zinc-blende GeSi [F-43m], interstitial F, ordered model, charge -1, no free-carrier scattering, 1e20 defects/cm³ by r2SCAN + T-matrix and Boltzmann transport (remark: this method missed its lab check on dopants that give free carriers; the real, disordered material conducts heat much less well) => lattice thermal conductivity κL at 300 K with the defect modeled as a massless force-constant perturbation 92.7 W m⁻¹ K⁻¹
Cu(111) (clean surface), reaction RuO4 → RuO3* + O* at a full inhibitor layer of acetylacetone (enol) (bound by Hacac → C5H7O2* + ½ H2; 2.7 per nm²), less one molecule per cell,, 1.48 nm² cell by optB88-vdW//r2SCAN+rVV10 (remark: not checked against measurements) => apparent activation energy relative to the separated reactants -2.45 eV, Ea from the adsorbed state 0.68 eV, ETS(inhibited) − ETS(uninhibited), each at its best site -0.55 eV, final-state energy with products adsorbed, relative to reactants at infinite separation -2.51 eV
bare amorphous InGaZnO4 surface, etch step *In + *OH + HBr(g) → *In-Br + H2O(g) (HBr turning OH into H2O, with its Br going to In; once the site has reacted with 1 HBr), 1.16 nm² cell by ωB97M-V//r2SCAN+rVV10 (remark: not checked against measurements; one patch of a glass that a learned potential made; other bonds change too; the reference surface relaxed to a lower form) => net reaction energy including product desorption, relative to the separated reactants -0.30 eV, ΔE_rxn (separated reactants → adsorbed products, before desorption) -1.68 eV, product desorption energy 1.38 eV
elementary step SiF2I* + * → SiF2* + I* on NiSi2(111) with Si termination by harmonic transition-state theory on RPBE//rev-vdW-DF2 => decadic logarithm of the forward rate coefficient in s⁻¹ at 200 °C 4.1, decadic logarithm of the forward rate coefficient in s⁻¹ at 300 °C 5.5, decadic logarithm of the forward rate coefficient in s⁻¹ at 400 °C 6.6, log10 of the backward rate constant in site⁻¹ s⁻¹ at 300 °C and unit coverages 5.8
wurtzite-structure AlN containing 16.7 at.% calcium and 16.7 at.% zirconium relative to total cations, (0001) film at 0% biaxial strain, one quasi-random Al32Ca8Zr8N48 cell, single domain by DFT-LDA (remark: the same calculation in r2SCAN+rVV10 missed its lab check) => effective thin-film piezoelectric coefficient d33,f (substrate-clamped, along the surface normal) 10.07 pm/V
6-cation-layer brookite TiO2(001) slab in vacuum, indexed on a 9.2 × 5.4 × 5.1 Å cell, with 1 H2O taken up on each face per 50 Å² cell by one-shot HSE06 on r2SCAN+rVV10 orbitals and geometries (remark: not checked against measurements; these methods wrongly put other TiO2 phases below rutile) => formation energy from bulk rutile (P42/mnm) and free H2O molecules at 0 K 130.5 meV per cation, E_rel of the parent bulk (ref. bulk rutile, P42/mnm) -42.7 meV per cation
Sn_3 cluster on the clean α-Al2O3(0001) surface, lowest form found, unreacted with the surface by DFT (PBEsol) (remark: the same calculation in r2SCAN+rVV10 missed its lab check; the program warned about an electronic state) => per-atom atomisation energy of the adsorbed cluster into gas-phase atoms, leaving the clean slab 2.98 eV
gaseous SnMe2(NH2)2, name: diamidodimethyltin by ωB97M-V//ωB97X-D3(BJ) (remark: not checked against measurements; the ion is at best metastable) => EA (adiabatic) -0.39 eV, vertical photodetachment energy of the anion 0.86 eV
gas-phase dissociation ZrCp(NMe2)⁻ → Zr(NMe2)⁻ + Cp by ωB97M-V//ωB97X-D3(BJ) (remark: not checked against measurements; a ground state's spin is unsure) => 0 K dissociation energy 4.17 eV
bare Ru(0001) slab, C atom (in C12H13Ru; bonded to 2 C and Ru, and to Ru of the surface) of reacted (benzene)(1,3-cyclohexadiene)ruthenium (split into C12H13Ru (on Ru) and H (on Ru)), coverage 0.99 per nm² by r2SCAN+rVV10 (remark: other products may be lower) => C–C bond length 1.44 angstrom, C–Ru bond length 2.20 angstrom, d(C–Ru_surf) 2.06 angstrom, height above the topmost non-hydrogen atom of the adsorbate-free surface 2.0 angstrom
SiO2 (amorphous), reaction Si-O + CH3OH → Si-OCH3 + H-O of one molecule with one Si-O bond, at one 1.62 Å bond picked as typical, with the attacked Si bonded to 4 O, and the leaving O to 2 Si at an angle of 142° to the bond by r2SCAN+rVV10 (remark: this method missed its lab check on reaction energies; a learned potential made the glass) => net reaction energy E_rxn (reference: molecule in vacuum and empty glass matrix, negative values favorable) 0.52 eV
Ga2O3 [C2/m], β-gallia-type structure, axes b < c < a, β = 104°, in tension along [010], other stresses relaxed by r2SCAN meta-GGA (remark: past the first instability in r2SCAN) => strain perpendicular to both the pulling direction and [100] at 10% axial extension 0.0 %, strain perpendicular to both the pulling direction and [100] at 12.5% axial extension 0.1 %, strain perpendicular to both the pulling direction and [100] at 15% axial extension 0.1 %, strain perpendicular to both the pulling direction and [100] at 17.5% axial extension 0.3 %, strain perpendicular to both the pulling direction and [100] at 18.8% axial extension 0.4 %, strain perpendicular to both the pulling direction and [100] at 20% axial extension 0.6 %
isolated neutral Ge–Pb atom pair, lowest electronic state found, head-on collision, by centre-of-mass energy by scalar-relativistic r2SCAN (remark: not checked against measurements; lacks spin-orbit coupling, which matters here) => r_min(E = 1 eV) 1.952 angstrom, r_min(E = 3 eV) 1.847 angstrom, r_min(E = 10 eV) 1.655 angstrom, r_min(E = 30 eV) 1.430 angstrom, r_min(E = 100 eV) 1.166 angstrom
Si(100)-(2×1) with one OH and one H coadsorbed on each dimer in a non-alternating arrangement along the row, surface Si atom (bonded to O and 2 Si, and to F of the adsorbate; 1.5 Å below the adsorbate-free surface's top heavy atom) beside reacted XeF2 (split into Xe (with no bond to the surface) and 2 × F (on Si)), coverage 0.85 per nm² by r2SCAN+rVV10 (remark: other products may be lower) => Si–O bond length 1.64 angstrom, shortest Si-Si bond distance 2.34 angstrom, largest bond length d(Si–Si) 2.35 angstrom, Si–F(ads) bond length 1.61 angstrom
wurtzite ZnO, P dopant on a Zn site (P_Zn), charge +3, atom: O with 1 P at 1.57 Å and 1 Zn at 2.25 Å, 1.6 Å from the defect by r2SCAN ΔSCF (remark: such values missed their lab check) => O 1s binding energy shift with respect to the pristine bulk 3.15 eV, O 1s BE shift due to initial-state effects, relative to the perfect lattice 2.62 eV, screening contribution to the O 1s binding-energy shift with respect to the pristine crystal 0.53 eV
cleavage of the Al–N bond by aqueous Cl⁻ in the Al(OH)2(H2O)-NHAl(OH)2(H2O) cluster model of AlN, 3 further explicit waters, etchant at 1 mol/L, a path on which the metal first binds the new group by ωB97M-V/C-PCM//B3LYP-D4 (remark: this method missed its lab check; the metal has fewer neighbors than in many solids, so may react far more easily than its film; the metal may hold too few waters; ωB97M-V's barriers on metals are below measured ones; forms with a further bridge, which can be much lower, were left out) => Gibbs free energy of activation ΔG‡ at 25 °C for the greatest climb from the reactants or any previously reached minimum 41.1 kJ/mol, lg(k/s⁻¹) per bond from Eyring theory at 25 °C and c(etchant) = 1 mol/L 5.6